Computed values

theta-Al$_{2}$O$_{3}$, (100) slab, film 11.4 angstroms in thickness by LDA -> surface energy σ 0.90 J/m2; vs observed: Al2O3 (phase not stated): mean surface energy = 0.905 J/m² (polycrystal)
GaAl$_{2}$P$_{3}$ (P3m1, no. 156), (11$\bar{2}$0) slab, film 9.7 angstroms in thickness by GGA-PBEsol -> surface energy σ 0.96 J/m2
SrPdCdGa$_{2}$ (P4/nmm, no. 129), (110) slab, film 4.4 angstroms in thickness by GGA-PBEsol -> surface energy σ 0.91 J/m2
CuO (P42/mmc), (101) surface, 10.3 Å film by GGA-PBEsol (remark: doubtful: it includes the strain energy of another functional's geometry) -> surface energy σ 0.82 J/m2
fcc Cu, (111) slab, film 16.8 angstroms in thickness by RPBE (remark: doubtful: it includes the strain energy of another functional's geometry) -> surface energy σ 1.05 J/m2; vs observed: Cu (Fm-3m): mean surface energy = 1.725 J/m²
CaMgS$_{2}$ (R$\bar{3}$m, no. 166), (11$\bar{2}$0) slab, film 5.7 angstroms in thickness by PET-MAD-S 1.6 (machine-learned potential) -> surface energy σ 1.06 J/m2
AlB$_{2}$P$_{3}$ (Cmc2$_{1}$, no. 36), (110) slab, film 15.5 angstroms in thickness by r2SCAN+D4 (remark: doubtful: it includes the strain energy of another functional's geometry) -> surface energy σ 1.40 J/m2
In$_{2}$GaAs$_{3}$ (P3m1, no. 156), (11$\bar{2}$0) slab, film 4.2 angstroms in thickness by GGA-PBEsol -> surface energy σ 0.46 J/m2
Re2AlB2 (Cmmm), (110) surface, 11.7 Å film by GGA-PBEsol -> surface energy σ 3.09 J/m2
Cd$_{5}$S$_{2}$Se$_{2}$Te (I$\bar{4}$m2, no. 119), (100) slab, film 6.5 angstroms in thickness by GGA-PBEsol -> surface energy σ 0.37 J/m2
FeTi2S2Se2 (C2/m), (001) surface, 10.5 Å film by GGA-PBE (remark: doubtful: it includes the strain energy of another functional's geometry) -> surface energy σ 1.15 J/m2
rock-salt SnSe (Fm$\bar{3}$m, no. 225), (110) slab, film 14.9 angstroms in thickness by PET-OMat-S (machine-learned potential) -> surface energy σ 0.30 J/m2
MgSnN$_{2}$ (P3m1, no. 156), (11$\bar{2}$0) slab, film 8.6 angstroms in thickness by vdW-DF2 (remark: doubtful: it includes the strain energy of another functional's geometry) -> surface energy σ 1.29 J/m2
alpha-NiS, (10$\bar{1}$0) slab, film 11.9 angstroms in thickness by WC (remark: doubtful: it includes the strain energy of another functional's geometry) -> surface energy σ 0.69 J/m2
tetragonal rutile VO$_{2}$, (100) slab, film 11.3 angstroms in thickness by PET-OMat-S (machine-learned potential) -> surface energy σ 1.02 J/m2
MnCoSi (Pnma), (100) surface, 5.6 Å film by GGA-PBEsol -> surface energy σ 2.54 J/m2
RbAu (Pm$\bar{3}$m, no. 221), (110) slab, film 17.8 angstroms in thickness by PW91 (remark: doubtful: it includes the strain energy of another functional's geometry) -> surface energy σ 0.15 J/m2
PtCuGaAs (P3m1, no. 156), (11$\bar{2}$0) slab, film 3.8 angstroms in thickness by MACE-MPA-0 (machine-learned potential) -> surface energy σ 0.73 J/m2
AlTaO$_{4}$ (C2/m, no. 12), (100) slab, film 5.8 angstroms in thickness by GGA-PBEsol -> surface energy σ 0.74 J/m2
L10 NiFe, (110) slab, film 5.3 angstroms in thickness by PET-OMat-S (machine-learned potential) -> surface energy σ 2.49 J/m2
orthorhombic PdGe, (001) slab, film 9.3 angstroms in thickness by GGA-PBEsol -> surface energy σ 1.47 J/m2
Pd$_{2}$SiGe (Pmc2$_{1}$, no. 26), (010) slab, film 12.3 angstroms in thickness by r²SCAN -> surface energy σ 1.63 J/m2
FeSi-type MnSi, (001) slab, film 9.0 angstroms in thickness by GGA-PBE -> surface energy σ 2.06 J/m2
Pd2Ni3 (C2/m), (001) surface, 10.9 Å film by EAM (force field) -> surface energy σ 1.76 J/m2